First-principles data

the gas-phase dissociative electron attachment e⁻ + SiH(vinyl) → Si(vinyl) + H⁻ was studied in B2GP-PLYP-D3(BJ)//ωB97X-D3(BJ) (remark: not checked against measurements), where its thermodynamic threshold energy at 0 K equals 2.66 eV.
Within r2SCAN+rVV10, Sc-doped wurtzite AlN with Sc on 25% of cation sites ((0001) epitaxial film, biaxial strain of -1%, alloy modelled by one Al$_{36}$Sc$_{12}$N$_{48}$ SQS, spatially uniform P reversal passing through hexagonal BN-like layers) is found to have a spontaneous polarisation along c, taken as half the switched charge of 122.9 μC/cm², an average displacement of the anions with respect to the cations of 1.148 angstrom and a Z* of an anion averaged over its travel of -2.97 e.
the Rb–Tl pair (neutral atoms, isolated) (most stable electronic state found, E = 0 for the dissociated atoms) was studied in scalar-relativistic r2SCAN (remark: not checked against measurements; lacks spin-orbit coupling, which matters here), where its interaction energy at a separation of 1.1 Å equals 175.1 eV, its interaction energy at a separation of 1.2 Å equals 116.7 eV, its interaction energy at a separation of 1.3 Å equals 79.28 eV, its interaction energy at a separation of 1.4 Å equals 54.64 eV, its interaction energy at a separation of 1.5 Å equals 38.07 eV and its interaction energy at a separation of 1.6 Å equals 26.77 eV.
Within r2SCAN on r2SCAN+rVV10 geometries, the reaction Si-O + HF → Si-F + H-O of one molecule with one Si-O bond in Si$_{32}$P$_{4}$O$_{74}$ model of phosphosilicate glass with one phosphorus atom per eight silicon atoms (scission of one 1.63 Å bond chosen for its low-energy product, with 4 O around the attacked silicon and 2 Si subtending 156° at the leaving oxygen) (remark: barely checked against measurements; the glass is a bond-switching model; probably about 0.2 eV too low, to judge by coupled cluster on molecules) is found to have a transition-state energy relative to the gas-phase molecule and pristine glass of 1.18 eV and an activation barrier ΔE‡ referenced to the molecule's most stable precursor state at the bond of 1.08 eV.